Calculated properties

- antifluorite lithium sulfide (space group Fm-3m): GW (G0W0 from PBEsol) computed VBM–CBM gap 4.92 eV